Simulation summary

| Formula | Symmetry | Case | Theory | Remark | E_vac − EF [eV] |
|---|---|---|---|---|---|
| Mo1 Nb2 W2 | No. 42 | (110) surface plane, 9.1 Å film | vdW-DF3-opt2 | - | 4.27 |
| F6 K2 Na1 Zn1 | No. 225 | (110) surface plane, 11.7 Å film | hybrid DFT (HSE06) | - | 8.50 |
| Hf2 O8 Ti1 W1 | No. 35 | (100) surface plane, 10.0 Å film | DFT (r2SCAN) | - | 4.50 |
| Al2 Co2 Ni3 | No. 12 | (100) surface plane, 7.5 Å film | AM05 | - | 4.06 |
| Ca1 In2 Pd4 | - | slab model of the (100) surface, about 12 Å thick (on the ordered crystal's own axes), with Sr for the outermost Ca | hybrid DFT (HSE06) | - | 3.27 |
| Cr5 V4 | No. 139 | (110) surface plane, 12.2 Å film | hybrid DFT (HSE06) | - | 4.94 |
| Au1 Fe1 O6 Sr2 | No. 148 | (11-20) surface plane, 8.4 Å film | hybrid DFT (HSE06) | not the ground state | 5.81 |
| Ba1 Ga2 Ge2 | No. 139 | (100) surface plane, 8.9 Å film | DFT (PBEsol) | - | 3.87 |
| Ag2Sn | I4/mmm | (100) surface, 5.5 Å film | PBEsol+D3 | - | 4.09 |
| Ga1 Hf4 Zn1 | No. 124 | (101) surface plane, 6.1 Å film | HSE03 | - | 3.77 |
| Dy1 Ir2 Si2 | No. 139 | (100) surface plane, 4.0 Å film | DFT (PBEsol) | - | 4.45 |
| V3Ru3Ga2 | R3m | (11-20) surface, 6.3 Å film | DFT (r2SCAN) | - | 4.61 |
| Ga1 Rh1 Zr1 | No. 189 | (10-10) surface plane, 18.7 Å film | r²SCAN+SOC | - | 4.02 |
| ytterbium nickel borocarbide | No. 139 | (100) surface plane, 3.5 Å film | MS0 | - | 3.94 |
| Al | - | (0001) film, about 14 Å thick | rMS-RPBEl | - | 3.85 |
| Ag1 Pt1 Y1 | - | slab model of the (010) surface, about 14 Å thick (on the ordered crystal's own axes) | DFT (PBEsol) | - | 2.67 |
| Ca1 Mg2 Zn9 | No. 12 | (100) surface plane, 8.5 Å film | r²SCAN+D4 | - | 4.23 |
| Cu1 Si1 Y1 | No. 187 | (11-20) surface plane, 16.3 Å film | hybrid DFT (HSE06) | - | 3.95 |
| W3Cr2 | P4/mmm | (110) surface, 8.6 Å film | DFT (PBEsol) | - | 4.91 |
| Cr1 Mo1 | No. 221 | (110) surface plane, 8.4 Å film | HSE12s | - | 4.80 |
| Ir8 Mg1 | - | slab model of the (110) surface, about 12 Å thick ({100} on the underlying cubic axes), with Ru for the outermost Ir | HISS | - | 4.79 |
| In1 Sn3 | No. 139 | (100) surface plane, 4.7 Å film | DFT (PBEsol) | doubtful | 4.42 |
| PdAl4Si | I41/amd | (110) surface, 8.4 Å film | DFT (PBEsol) | - | 4.48 |
| As1 Pt2 Sn1 Sr1 | No. 11 | (100) surface plane, 9.1 Å film | rMS-RPBEl | - | 3.79 |